Calculated properties

LuTeCl [Pmmn] by DFT (r2SCAN) → m_h* along the heaviest direction 10.69 mₑ, VB1–VB2 splitting at the VBM 0.97 eV, minimum CB to CB+1 separation ΔE_min around the CBM 0.00 eV, minimum splitting between the top two valence bands near the VBM 0.88 eV, ⟨m_h*⟩ parallel to the layers (r²SCAN) 0.29 mₑ
Rb₃TaO₄ [Pmn2₁] by r2SCAN+rVV10 → V/N 23.8 Å^3/atom
TaNbS2Cl2 [Pm] by vdW-DF-cx → V/N 20.1 Å^3/atom
C15 ScAl2 [Fd-3m] by DFT (r2SCAN) → electrical resistivity due to phonon scattering at 300 K in the direction of highest conductivity, calculated with r²SCAN 16.23 μΩ-cm, ratio of the largest to the smallest principal resistivity calculated with r2SCAN 1, ρ_ph(77 K) from Ziman's formula with r2SCAN 1.46 μΩ-cm, temperature coefficient of the phonon-limited resistivity at 300 K in r2SCAN 0.397 % per K, r2SCAN Drude scattering time τ at 300 K 17.3 fs, unscreened plasma frequency ω_p from the r²SCAN functional 4.17 eV